ωB97M-V/SMD//B3LYP-D4 with no outer waters gives aqueous [ZnF(H2O)5]⁺ (octahedral, singlet) a Zn partial atomic charge (IAO) of 1.58 e, an IAO atomic charge of the fluorine ligand of -0.88 e, an IAO charge per coordinated H2O (avg.) of 0.06 e and a maximum hydrogen IAO charge of 0.432 e.
TASK on r2SCAN geometries predicts that Ga-site-doped InGaZnO4 (R3m, Sn/(Sn + Ga) = 6.25 at.%, N_Sn = 7.7×10²⁰ cm⁻³) (ordered uncharged dopants in a crystal with separate gallium and zinc layers, r2SCAN-optimized lattice of the undoped material, spin-orbit effects ignored) (remark: not checked against measurements) has a number of free electrons donated by each dopant atom of 1.
r2SCAN+rVV10//rev-vdW-DF2 predicts that cyclo[C(C(C)(CH3))CHCHC(CO)CHCH]_ad + O_ad → cyclo[C(C(C)(CH2))CHCHC(CO)CHCH]_ad + OH_ad on the (10-11) surface of Ru (remark: not checked against measurements) has a ΔE of reaction with adsorbates at infinite separation of 0.12 eV.
r2SCAN-D4//ωB97X-D3(BJ) predicts that the PF4 + F⁺ + 2e⁻ channel in the electron ionization of gas-phase PF5 (remark: not checked against measurements) has a 0 K thermochemical threshold energy of 22.94 eV.
ωB97M-V//ωB97X-D3(BJ) gives gaseous W(NO)⁻ (anion of: nitrosyltungsten) (remark: a ground state's spin is unsure; spin-contaminated) a spin multiplicity of the lowest electronic state of 3.
r2SCAN+rVV10 gives the etch step *WOCl + *Cl → WOCl2(g) (the W is an adatom, and takes Cl from the terrace) on W(110) + 3.5 Cl nm⁻² (terrace) (surface unit cell of 1.13 nm²) (remark: not checked against measurements) a reaction energy to the adsorbed products, before desorption of 1.10 eV and an energy change to the adsorbed product in its lowest-energy binding mode found of 0.82 eV.
ωB97M-V//ωB97X-D3(BJ) predicts that gaseous Pt(OAc)2 (name: bis(acetato)platinum) (remark: not checked against measurements) has a vertical ionization potential of 9.00 eV, an adiabatic ionisation energy of 8.80 eV and an adiabatic electron affinity (AEA) of 1.43 eV.
ωB97X-D3(BJ) gives gaseous MnI⁻ (sextet, anion of: manganese monoiodide) a zero-point energy of 0.004 eV and an ωe of 66 1/cm.
RPBE//rev-vdW-DF2 predicts that the reaction MoO(NH)(OH)Cl* → MoO(OH)Cl* + NH* on Mo/N-terminated β-Mo2N(001) (remark: this method puts whole depositions too far uphill) has a ΔE of reaction with adsorbates at infinite separation of 0.42 eV.
PBEsol ΔSCF on r2SCAN+rVV10 geometries predicts that a surface N atom (bonded to 3 H and Al; donating an H bond to F, donating 2 H bonds to N; level with the adsorbate-free surface's top heavy atom) beside reacted XeF2 (split into Xe (with no bond to the surface), F (with no bond to the surface) and F (on Al)) on AlN(0001) with NH3 adsorbed on a quarter of the first-layer Al atoms and NH2 on all the others (adsorbed at an areal density of 1.00/nm²) (remark: its lab check passed, but had no case like this; the slab has an unscreened polarization field; the slab's own field lowers the top's lines by roughly 0.55 eV against the substrate's; other products may be lower) has a N 1s BE (vs. E_vac of the adsorbate-free surface, one-point calibration to experiment) of 403.94 eV and an EB(N 1s) − EB(substrate N 1s) of 3.10 eV.
DFT-r2SCAN gives a Ga atom (bonded to 4 O; 3.17 Å from the defect) at an O vacancy holding two H (charge +2; as one H on metal and a hydroxyl; the missing O was bonded to 2 In and 1 Zn; nearest metals In at 2.1 Å, Zn at 2.1 Å, In at 2.2 Å, Ga at 2.9 Å and Zn at 3.4 Å) in a-InGaZnO4 (cooling rate 3 K/ps) (remark: such values missed their lab check; a learned potential made the glass) a ⁷¹Ga quadrupolar coupling constant C_Q of -18.7 MHz and an asymmetry ηQ of the quadrupole coupling tensor of 0.79.
r2SCAN+rVV10 gives a freestanding HfO2 membrane with (112) faces and 8 cation layers, derived from the tetragonal P42/nmc polymorph (reference cell for hkl: 3.6 × 3.6 × 5.2 Å, adsorbate loading per face: 3 NH3 per 36 Å²) (remark: not checked against measurements) an energy of the parent bulk crystal relative to the bulk monoclinic (P21/c) phase of 127.8 meV per cation.
PBE0-D3(BJ)//ωB97X-D3(BJ) gives the gas-phase dissociative electron attachment e⁻ + GaMe(NH2)2 → Ga(NH2)2⁻ + CH3 (remark: not checked against measurements) a 0 K thermochemical threshold energy of 1.91 eV.
PBE0-D3(BJ)//ωB97X-D3(BJ) gives the gas-phase dissociative electron attachment e⁻ + AsH2(vinyl) → AsH(vinyl) + H⁻ (remark: not checked against measurements) a 0 K thermochemical threshold energy of 2.25 eV.
r2SCAN+rVV10 predicts that the reaction Sn-O-H* + HfCl4 → Sn-O-HfCl3* + HCl (next cycle's ligand exchange; following O-H* + SnCl4 → O-SnCl3* + HCl and then O-SnCl3* + H2O → O-SnCl2(OH)* + HCl and then O-SnCl2(OH)* + H2O → O-SnCl(OH)2* + HCl and then O-SnCl(OH)2* + H2O → O-Sn(OH)3* + HCl; the grafted Sn is bonded to one O and one OH of the surface) on α-cristobalite SiO2(101) surface with a single-silanol density of 4.9 nm⁻² (surface cell area 1.63 nm²) has a Bader atomic charge Q(O) of the reacting atom in the transition-state structure of -1.27 e, a Bader atomic charge Q(H) of the reacting atom in the transition-state structure of 0.39 e, a Bader atomic charge Q(Hf) of the reacting atom in the transition-state structure of 2.55 e and a Bader atomic charge Q(Cl) of the reacting atom in the transition-state structure of -0.36 e.
transition-state theory on optB88-vdW//r2SCAN+rVV10 predicts that the reaction O-[C3H9Si]* + HfCl4 → O-HfCl3* + [C3H9Si]Cl at a full inhibitor layer of (dimethylamino)trimethylsilane (bound by SiMe3(NMe2) + H* → SiC3H9* + C2H7N; 2.5 per nm²) on OH-terminated disordered RuO2 layer on Ru(0001) at 3.8 OH/nm², modelling native ruthenium oxide (10 Pa gas pressure, 1.57 nm² cell) (remark: not checked against measurements; its electronic state is in doubt; one patch of a glass that a learned potential made; with estimated vibrations) has a log10 of the forward rate constant from the adsorbed state (s⁻¹) at 250 °C of -14.2.
ωB97M-V//ωB97X-D3(BJ) predicts that the gas-phase dissociative ionization e⁻ + In(allyl)Me2 → InMe2⁺ + allyl + 2 e⁻ (remark: not checked against measurements) has a 0 K thermochemical threshold energy of 7.91 eV.
DFT-r2SCAN predicts that an O atom (bonded to 3 In; 3.02 Å from the defect) at an O vacancy holding one H (charge +1; as H on metal; the missing O was bonded to 2 In and 1 Ga; nearest metals Ga at 2.0 Å, In at 2.4 Å, In at 2.7 Å, In at 3.1 Å and In at 3.3 Å) in non-crystalline In–Ga–Zn oxide with [In]:[Ga]:[Zn] = 10:1:1 (remark: not checked against measurements; a learned potential made the glass; without the cell's charged background, about 0.2 eV higher per unit of positive charge; with the core hole its sign may differ) has an initial-state O 1s binding energy relative to the average for oxygen in the defect-free film of 0.31 eV and an initial-state contribution to the O 1s binding energy shift, referenced to the same atom with no defect present of 0.29 eV.
DFT-r2SCAN gives the Σ17(223)[1-10] symmetric tilt grain boundary of fcc rhodium (remark: not checked against measurements) a W_sep of 3.84 J m-2.
r2SCAN-D4//ωB97X-D3(BJ) predicts that dissociative attachment of an electron to an isolated SiF4(thf) molecule to give SiF3(thf) and an atomic fluorine anion (thf: tetrahydrofuran) (remark: not checked against measurements) has a 0 K thermochemical threshold energy of 3.41 eV.
RPBE//r2SCAN+rVV10 gives the reaction Mg(NH3)* + NH3(g) → Mg(NH3)2* at a top Mg atom (originally bonded to 5 F) on (110) facet of MgF2 (surface unit cell of 1.58 nm²) (remark: not checked against measurements; a state may be metastable) a reaction energy for uptake of the ligand of 0.21 eV.
r2SCAN-D4//ωB97X-D3(BJ) gives the vapor-phase ligand metathesis of IrF6 with AlH3 giving IrHF5 and AlH2F (remark: not checked against measurements; strong spin-orbit coupling is left out) a ΔrH(298 K) of -183.5 kJ/mol.
DFT-r2SCAN gives monoclinic (P21/c) Hf0.5Zr0.5O2 with Si on 6.25% of the cation sites (clamped to the polar phase's (111) plane at -2% biaxial strain, in its own lowest orientation, one quasi-random Hf15Zr15Si2O64 cell) (remark: not checked against measurements; the monoclinic phase is strongly distorted) a smallest of the three pseudocubic lattice parameters of 5.028 angstrom, a middle pseudocubic lattice parameter of 5.159 angstrom and a max(apc, bpc, cpc) of 5.380 angstrom.
LAK gives YNi2Si2 (I4/mmm) (r2SCAN structure) a Sharvin conductance per unit area through the (001) plane of 0.773 ×10¹⁵ S/m², a Sharvin conductance per unit area through the (100) plane of 0.671 ×10¹⁵ S/m², a Sharvin conductance per unit area through the (110) plane of 0.638 ×10¹⁵ S/m², a Sharvin conductance per unit area through the (101) plane of 0.712 ×10¹⁵ S/m² and a Sharvin conductance per unit area through the (111) plane of 0.666 ×10¹⁵ S/m².